Simulation summary

Calculations on the (010) surface of Ba2CaAg2S4 (C2/m) (8.1 Å film) with GGA-PBEsol yield an EA of 2.84 eV.
With r²SCAN, we obtain for the (100) surface of perovskite SrHfS3 (Pnma) (10.6 Å film) an EA of 4.33 eV.